Crystal  Symmetry  System  Theory  Remark  E_rel (q = +1, from the q = 0 geometry) [eV]  Huang–Rhys factor on the q = +1 potential energy surface, starting from the q = 0 structure  ħω_eff, charge state q = +1, along the +1/0 configuration coordinate [meV]  E_rel (q = 0, from the q = +1 geometry) [eV]  Huang–Rhys factor on the q = 0 potential energy surface, starting from the q = +1 structure  ħω_eff, charge state q = 0, along the +1/0 configuration coordinate [meV]
alpha-alumina  R-3c  Cr replacing Al (Cr_Al), net spin moment: 2 μB for charge +1, 3 μB for charge 0  HISS  such values missed their lab check  1.18  13  85  1.24  13  86